Calculated properties

Task: estimate the LC-ωPBE-D3(BJ)/SMD//B3LYP-D4 result for the aqueous cleavage of the Si-Si bond of Si(OSiH3)2(SiH3)-SiH3 (a cluster model of silicon under its native oxide) by F⁻ (3 further explicit waters, etchant at 1 mol/L, associative path) (remark: this method missed its lab check; the change with temperature is unreliable; B3LYP-D4 and ωB97M-V disagree, so the saddle may be misplaced).
Answer: log10 of the pseudo-first-order Eyring rate constant per bond in s⁻¹ at 80 °C and 1 mol/L etchant -1.2

Task: estimate the r²SCAN-D4/SMD//B3LYP-D4 result for Si–N bond cleavage in Si(NH$_{2}$)$_{2}$(OH)-NH$_{2}$ (a silicon nitride cluster model) by HF$_{2}$⁻ with NH$_{4}$⁺ in aqueous solution (3 additional explicit water molecules, 1 M preassociated etchant, associative pathway) (remark: this method missed its lab check; the change with temperature is unreliable; ωB97M-V's Si-N barriers are far below those from measured etch rates).
Answer: log10 k (Eyring, per bond, k in s⁻¹, 80 °C, 1 M preassociated etchant) 9.1

Task: estimate the DLPNO-CCSD(T)/CBS//B3LYP-D4 plus ωB97M-V/SMD solvation result for neutral Si–O bond hydrolysis in Si(OH)$_{2}$F–OSiH$_{3}$ (SiO$_{2}$ cluster model) in water (model with 2 extra explicit waters, reacting associatively in pure water) (remark: this method missed its lab check; the change with temperature is unreliable).
Answer: log10 of the pseudo-first-order Eyring rate constant per bond in s⁻¹ at 80 °C in pure water 0.2 and log10 of the pseudo-first-order Eyring rate constant per bond in s⁻¹ at 160 °C in pure water 0.7

Task: estimate the ωB97M-V/C-PCM//B3LYP-D4 result for the aqueous cleavage of the W-O bond of WO2(OH)-OWO2OH (a cluster model of WO3) by HF (3 further explicit waters, etchant at 1 mol/L, a path on which the metal first binds the new group) (remark: this method missed its lab check; the change with temperature is unreliable; the metal has fewer neighbors than in many solids, so may react far more easily than its film; the metal may hold too few waters; ωB97M-V's barriers on metals are below measured ones; forms with a further bridge, which can be much lower, were left out).
Answer: log10 of the pseudo-first-order Eyring rate constant per bond in s⁻¹ at 80 °C and 1 mol/L etchant 1.9

Task: estimate the r²SCAN-D4/SMD//B3LYP-D4 result for the aqueous cleavage of the Si-O bond of Si(OSiH3)2(O⁻)-OSiH3 (a cluster model of SiO2 in an alkali) by HF with H3O⁺ (3 additional explicit water molecules, 1 M preassociated etchant, associative pathway) (remark: this method missed its lab check; the change with temperature is unreliable).
Answer: log10 k (Eyring, per bond, k in s⁻¹, 80 °C, 1 M preassociated etchant) 6.9

Q: What does DLPNO-CCSD(T)/CBS//B3LYP-D4 plus ωB97M-V/SMD solvation give for the aqueous cleavage of the Si-Sb bond of SiF3-SbH2 (a cluster model of antimony-doped silicon) by water (3 further explicit waters, in pure water, associative path) (remark: this method missed its lab check; the change with temperature is unreliable)?
A: The log10 of the pseudo-first-order Eyring rate constant per bond in s⁻¹ at 80 °C in pure water is 2.4 and the log10 of the pseudo-first-order Eyring rate constant per bond in s⁻¹ at 160 °C in pure water is 3.0.

Q: What does PBE0-D3(BJ)/SMD//B3LYP-D4 give for aqueous silicon–hydrogen bond oxidation in the Si(SiH$_{3}$)$_{3}$–H cluster model of Si with H$_{2}$O$_{2}$ as the oxidizer (4 additional explicit water molecules, 1 M etchant, stepwise oxidation) (remark: this method missed its lab check; the change with temperature is unreliable)?
A: The log10 of the pseudo-first-order Eyring rate constant per bond in s⁻¹ at 80 °C and 1 mol/L etchant is -8.0.

Task: estimate the LC-ωPBE-D3(BJ)/SMD//B3LYP-D4 result for the aqueous cleavage of the In-N bond of InF2(H2O)-NHIn(OH)2(H2O) (a cluster model of InN) by HCl (3 further explicit waters, etchant at 1 mol/L, its parts already together, a path on which the metal first binds the new group) (remark: this method missed its lab check; the change with temperature is unreliable; the metal has fewer neighbors than in many solids, so may react far more easily than its film; the metal may hold too few waters; ωB97M-V's barriers on metals are below measured ones; forms with a further bridge, which can be much lower, were left out).
Answer: log10 k (Eyring, per bond, k in s⁻¹, 80 °C, 1 M preassociated etchant) 1.3

Task: estimate the r²SCAN-D4/SMD//B3LYP-D4 result for the aqueous cleavage of the Si-O bond of Si(OH)$_{3}$-OC$_{2}$H$_{5}$ (a cluster model of deposited SiO$_{2}$) by H$_{3}$PO$_{4}$ (3 additional explicit H₂O, etchant at 1 mol L⁻¹, associative reaction path) (remark: this method missed its lab check; the change with temperature is unreliable).
Answer: log10 of the pseudo-first-order Eyring rate constant per bond in s⁻¹ at 80 °C and 1 mol/L etchant 3.5 and log10 of the pseudo-first-order Eyring rate constant per bond in s⁻¹ at 160 °C and 1 mol/L etchant 3.1

Task: estimate the LC-ωPBE-D3(BJ)/SMD//B3LYP-D4 result for the Ti–O bond-breaking step in the wet etching of TiO$_{2}$ (modeled by the Ti(OH)$_{3}$-OTi(OH)$_{3}$ cluster) by aqueous HO$_{2}$⁻ with retention of the etchant's O–O bond (with 3 extra explicit water molecules and 1 M etchant, route where the new group first attaches to the metal) (remark: this method missed its lab check; the change with temperature is unreliable; the metal has fewer neighbors than in many solids, so may react far more easily than its film; the metal may hold too few waters; ωB97M-V's barriers on metals are below measured ones; forms with a further bridge, which can be much lower, were left out).
Answer: log10 of the pseudo-first-order Eyring rate constant per bond in s⁻¹ at 80 °C and 1 mol/L etchant 7.7

Task: estimate the LC-ωPBE-D3(BJ)/SMD//B3LYP-D4 result for the aqueous-phase oxidation of Al(OH)$_{2}$(H$_{2}$O)-PH$_{2}$ (a model cluster for AlP) with Br$_{2}$ at the Al-P bond (3 additional explicit water molecules, 1 M etchant, stepwise oxidation) (remark: this method missed its lab check; the change with temperature is unreliable; rough, as its top isn't a saddle; the metal has fewer neighbors than in many solids, so may react far more easily than its film; the metal may hold too few waters; ωB97M-V's barriers on metals are below measured ones).
Answer: log10 of the pseudo-first-order Eyring rate constant per bond in s⁻¹ at 80 °C and 1 mol/L etchant 10.9